Simulation summary

r2SCAN meta-GGA run on LaCu2GaP in I4mm finished: unscreened Drude plasma energy = 3.85 eV, unscreened plasma energy (minimum over polarisation directions) = 2.98 eV, energy of the lowest-lying plasmon = 14.57 eV, interband absorption onset energy = 0.37 eV, opaque-surface solar absorptance α_sol = 48 %, luminous transmittance of a 10 nm thick film = 26 %
r2SCAN meta-GGA run on FrAl(SO4)2 in P-3 finished: average Bader volume per Fr atom = 40.8 Å3, average Bader volume per Al atom = 3.2 Å3, average Bader volume per S atom = 3.4 Å3, average Bader volume per O atom = 15.4 Å3
r2SCAN meta-GGA run on Cu2Zn3Al in Fddd finished: elastic constant C44 = 56.9 GPa, elastic constant C55 = 24.9 GPa, elastic constant C66 = 28.7 GPa
r2SCAN+rVV10 run on Fr2TlYCl6 in Fm-3m finished: energy above the convex hull = 19 meV/atom, ρ = 4.43 g/cm3, ΔE_f with SOC = -2.264 eV/atom
r2SCAN+rVV10 run on C10H16BrN3 in Cc finished: electron effective mass = 6.30 m₀
HSE06 hybrid DFT run on C4H5ON2Br in P-1 finished: calculated band gap E_g = 5.05 eV
r2SCAN meta-GGA run on La3Mg2In in Cmmm finished: elastic constant C11 = 81.0 GPa, elastic constant C12 = 4.5 GPa, elastic constant C13 = 33.1 GPa, elastic constant C22 = 73.6 GPa, elastic constant C23 = 31.7 GPa, elastic constant C33 = 52.2 GPa
r2SCAN meta-GGA run on V4Mn3Ir in Pmmm finished: σ_abs/V for a small spherical nanoparticle in water at λ = 400–700 nm = 12 μm²/μm³, σ_abs/V for a small spherical nanoparticle in water at λ = 700–1350 nm = 5.1 μm²/μm³
r2SCAN meta-GGA run on CaMg14Zr in P-6m2 finished: interband imaginary permittivity ε″ at 0.5 eV = 159, interband imaginary permittivity ε″ at 0.75 eV = 77, interband imaginary permittivity ε″ at 1 eV = 54, interband imaginary permittivity ε″ at 1.25 eV = 41, interband imaginary permittivity ε″ at 1.5 eV = 32, interband imaginary permittivity ε″ at 2 eV = 17
r2SCAN meta-GGA run on BaCu4As2 in R-3m finished: lightness in the CIE L*a*b* color space = 74, redness (a*) = 1, yellowness (b*) = 5, C*_ab = 5
r2SCAN+rVV10 run on CaTe in Pm-3m finished: electron effective mass = 0.42 m₀
r2SCAN meta-GGA run on SrMg in C2/m finished: ρλ product along the least favorable axis = 20.1 ×10⁻¹⁶ Ω m²